When Ge1 Ni4 Si5 Sn2 Sr4 (space group Cm) is calculated with r2SCAN, the avg. distance from Si to its 3 NNs is 2.422 Å and the avg. distance from Ge to its 3 NNs is 2.464 Å.
When Au4 Ge3 Si1 Y4 (space group Cm) is calculated with r2SCAN, the avg. distance from Si to its 3 NNs is 2.522 Å and the avg. distance from Ge to its 3 NNs is 2.597 Å.